{"formula": "monoclinic Co1 Nb1 Rb1 Se3", "sg": "P21/m, no. 11", "xc": "r²SCAN", "ΔE_hull [meV per atom]": 35, "cohesive energy [eV per atom]": 4.20, "mass per unit volume [g/cm3]": 5.35}